DFT results

When C26H28CoN6O8 (space group P-1, #2) is calculated with HSE06, the computed smallest direct gap is 3.31 eV.